adsorbate-free β-Ga2O3(010), surface Ga atom (bonded to 3 O, and to Cl of the adsorbate; 0.1 Å above the adsorbate-free surface's top heavy atom; Ga-O 1.82 to 1.91 Å, Ga-adsorbate Cl 2.22 Å) beside reacted HfCl4 (split into Cl3Hf (on Ga and O) and Cl (on Ga)), coverage 0.73 per nm²; PBEsol ΔSCF on r2SCAN+rVV10 geometries (remark: its lab check passed, but had no case like this; the surface is metastable, as it has a lower form; its calibration, in a metal, may not carry over; other products may be lower); Ga 2p3/2 core-level binding energy (CLBE, from the surface's pre-adsorption vacuum level, aligned to one measured peak): 1123.58 eV
bare, unpassivated (110) GaAs, surface Ga atom (bonded to 3 As, and to Cl of the adsorbate; 0.3 Å below the adsorbate-free surface's top heavy atom) beside reacted Si2Cl6 (split into Cl5Si2 (on As) and Cl (on Ga)), coverage 0.74 per nm²; HSE06 ΔSCF on r2SCAN+rVV10 geometries (remark: its lab check passed, but had no case like this; its calibration, in a metal, may not carry over; other products may be lower); Ga 2p3/2 core-level binding energy (CLBE, from the surface's pre-adsorption vacuum level, aligned to one measured peak): 1122.00 eV
bare, unpassivated (10-10) GaN, surface Ga atom (bonded to 3 N, and to C of the adsorbate; 0.2 Å above the adsorbate-free surface's top heavy atom) beside reacted Pt(MeCp)Me3 (split into C8H13Pt (on Ga and N) and CH3 (on Ga)), coverage 1.01 per nm²; HSE06 ΔSCF on r2SCAN+rVV10 geometries (remark: its lab check passed, but had no case like this; its calibration, in a metal, may not carry over; other products may be lower); Ga 2p3/2 core-level binding energy (CLBE, from the surface's pre-adsorption vacuum level, aligned to one measured peak): 1121.46 eV